Computed values

Nb₂Cu₄TlKS₈ (Pm, no. 6) was studied in DFT (LDA) (remark: doubtful: it includes the strain energy of another functional's geometry), where its energy of mixing ΔE_mix (reference states: KCu₂NbS₄ and TlCu₂NbS₄, both in space group Ama2) equals -1.506 meV per atom.